Simulation summary

r2SCAN molecular dynamics predicts that the recoil ejection of OH from the surface of α-cristobalite SiO2(101) with 4.9 single silanols per nm² (OH launched as a whole with 7.357 eV along the outward normal, its O having 1 bond to surface Si and lying 0.18 Å below the outermost atom, 1.63 nm² surface cell, T = 0 K, single trajectory) has a magnetic moment within the OH's atomic spheres (at 6.15 fs) of 0.00 μB, a magnetic moment within the OH's atomic spheres (at 13.55 fs) of 0.00 μB, a magnetic moment within the OH's atomic spheres (at 22.46 fs) of 0.42 μB, a magnetic moment within the OH's atomic spheres (at 35.96 fs) of 0.63 μB, a magnetic moment within the OH's atomic spheres (at 50.96 fs) of 0.66 μB and a magnetic moment within the OH's atomic spheres (at 70.46 fs) of 0.72 μB. r2SCAN molecular dynamics gives the recoil ejection of OH from the surface of aminated monoclinic HfO2(001), with 3.8 bridging NH2 and 3.8 bridging OH per nm² (OH with 2 O-Hf bonds to the surface given 8.422 eV of translational energy straight out along the normal, its O starting 1.69 Å under the highest atom, single run in a 1.06 nm² cell at 0 K) a magnetic moment within the OH's atomic spheres (at 51.53 fs) of 0.33 μB, a magnetic moment within the OH's atomic spheres (at 63.35 fs) of 0.36 μB and a magnetic moment within the OH's atomic spheres (at 75.2 fs) of 0.38 μB.